DFT results

At the DFT-PBEsol level, SnSiGeSe6 [C2] shows an electron effective mass of 0.27 m_0.

According to rVV10, a 2D sheet of CdPSe₂S [C2/m, #12] (1-layer slab) has an electron effective mass of 0.20 m_0.

According to TM, Cs₂Al₂P₂S [C2/m, #12] has an electron effective mass of 0.42 m_0.

At the DFT-PBEsol level, La₄Cs₄SeS₃Te₄ [R3m, #160] shows an electron effective mass of 0.55 m_0.

At the SG4 level, Na2ScSbSe4 [P2/m] (remark: doubtful) shows an electron effective mass of 0.21 m_0.

According to DFT-PBEsol, SiO₂ (silicon(IV) oxide) [Ibam, #72] has an electron effective mass of 0.50 m_0. As measured, SiO2 (amorphous) has an electron mass of 0.5 m_e (film, tunnelling effective mass, thermally grown thin oxide, Fowler-Nordheim tunnelling).

At the HISS level, a 2D sheet of Ga₂Se₃ (gallium sesquiselenide) [C2/m, #12] (2-layer-thick film) shows an electron effective mass of 0.20 m_0.

At the DFT-PBEsol level, Y₃GaSe₄S₂ [P1, #1] (remark: doubtful) shows an electron effective mass of 0.75 m_0.

According to PBEsol+D3(BJ), a 2D sheet of ZnTe (zinc telluride) [R3̄m, #166] (3-layer-thick film) has an electron effective mass of 0.09 m_0.

At the MVS level, Sr2ScBiO6 [R-3] shows an electron effective mass of 0.65 m_0.

According to DFT-HSE06, CsRbK2Ca4Sb4 [I4mm] (remark: doubtful) has an electron effective mass of 0.24 m_0.

According to rVV10, BaSbSe₂F [P2₁/c, #14] (remark: doubtful: differences from other cells or methods may come from unequal k-meshes, smearings or other settings) has an electron effective mass of 0.59 m_0.

At the DFT-PBEsol level, CdBeHg₂Te₄ [I4̄2m, #121] shows an electron effective mass of 0.04 m_0.

At the MS2 level, Ge2SeTe [Pmc21] shows an electron effective mass of 0.24 m_0.

At the optB88-vdW level, CaPtO₃ [P6₃22, #182] (remark: doubtful) shows an electron effective mass of 1.76 m_0.

According to DFT-PBEsol, Al₅AsP₃Sb [Cm, #8] (remark: doubtful) has an electron effective mass of 0.32 m_0.

At the DFT-r2SCAN level, AlHfNbO₆ [P4₂nm, #102] shows an electron effective mass of 1.31 m_0.

According to DFT-r2SCAN, Ag₄In₄Se₅S₃ [P1, #1] has an electron effective mass of 0.09 m_0.

According to HISS, Ga₄TeSeS₂ [Pm, #6] has an electron effective mass of 0.35 m_0.

At the GAM level, CsAu2P [Cmcm] shows an electron effective mass of 0.26 m_0.

At the r2SCAN+D3(BJ) level, a 2D sheet of WMo₂SSe₅ [Cm, #8] (1-layer slab) shows an electron effective mass of 0.47 m_0.

According to DFT-r2SCAN, La₂OS₂ [Cmc2₁, #36] has an electron effective mass of 0.67 m_0.

At the r2SCAN+rVV10 level, AgBSe₂ [P1̄, #2] shows an electron effective mass of 0.36 m_0.

According to r2SCAN+rVV10, LiVSe₂ [R3m, #160] has an electron effective mass of 1.05 m_0.